methylated a-SiO2 representing SiOCH, with surface densities of 2.8 nm⁻² for Si-CH3 and 1.4 nm⁻² for OH, reaction O-H* + Ru(EtCp)2 → O-Ru(EtCp)* + EtCpH (Ru(EtCp)2 = bis(ethylcyclopentadienyl)ruthenium) at a full inhibitor layer of benzoic acid (bound by PhCOOH + OH* → C7H5O2* + H2O; 0.7 per nm²), 1.45 nm² periodic slab, gas held at 10 Pa by transition-state theory on r2SCAN+rVV10 (remark: not checked against measurements; an unconfirmed saddle; one patch of a glass that a learned potential made; the slab may have a lower form; with estimated vibrations) -> k_B T² d ln k/dT for the reaction from the adsorbed state at 250 °C 2.35 eV, log10 of the attempt frequency for reaction from the adsorbed state in s⁻¹ at 250 °C 13.2, log10[k(250 °C)/s⁻¹] for the adsorbed precursor state reacting -9.5, decadic logarithm of the reverse reaction rate constant, k in s⁻¹, at 250 °C 8.4, log10 of the reactive sticking coefficient at 250 °C -22.9
NH2/NH-terminated amorphous Si3N4 (4.3 NH2/nm², 4.3 NH/nm²), reaction [C2H4S2]H* + MoO2Cl2 → [C2H4S2]MoO2Cl* + HCl at a full inhibitor layer of 1,2-ethanedithiol (bound by ethanedithiol + NH2* → C2H5S2* + NH3; 3.4 per nm²), 1.16 nm² periodic slab, gas held at 10 Pa by transition-state theory on ωB97M-V//r2SCAN+rVV10 (remark: not checked against measurements; its edge-sharing tetrahedra may be unusually reactive; one patch of a glass that a learned potential made; the reference layer relaxed to a lower form; the slab has a lower form; with estimated vibrations) -> k_B T² d ln k/dT for the reaction from the adsorbed state at 400 °C 1.09 eV, log10[k(400 °C)/s⁻¹] for the adsorbed precursor state reacting 5.0, decadic logarithm of the reverse reaction rate constant, k in s⁻¹, at 400 °C 7.5, log10 of the reactive sticking coefficient at 400 °C -7.7
clean W(110) surface, reaction [C4H3N]H* + MoCl5 → [C4H3N]MoCl4* + HCl at a full inhibitor layer of pyrrole (bound by pyrrole → C4H4N* + ½ H2; 4.7 per nm²), 1.48 nm² periodic slab, gas held at 10 Pa by transition-state theory on rev-vdW-DF2//r2SCAN+rVV10 (remark: not checked against measurements; each molecule is taken to wait as the bound ion; from a constrained structure, not a true saddle; the adsorbed precursor is ionized, so this holds only at about one per cell; with estimated vibrations) -> k_B T² d ln k/dT for the reaction from the adsorbed state at 400 °C 1.34 eV, log10[k(400 °C)/s⁻¹] for the adsorbed precursor state reacting 1.4
a-Al2O3 with a surface OH coverage of 7.2 per nm², reaction O-H* + AlMe2(OiPr) → O-AlMe(OiPr)* + CH4 (AlMe2(OiPr) = isopropoxodimethylaluminium) at a full inhibitor layer of acetylacetone (enol) (bound by Hacac + OH* → C5H7O2* + H2O; 3.6 per nm²), 1.11 nm² periodic slab, gas held at 10 Pa by transition-state theory on ωB97M-V//r2SCAN+rVV10 (remark: not checked against measurements; one patch of a glass that a learned potential made; the slab has a lower form; with estimated vibrations) -> k_B T² d ln k/dT for the reaction from the adsorbed state at 250 °C 1.72 eV, log10[k(250 °C)/s⁻¹] for the adsorbed precursor state reacting -3.5, decadic logarithm of the reverse reaction rate constant, k in s⁻¹, at 250 °C -6.6, log10 of the reactive sticking coefficient at 250 °C -9.4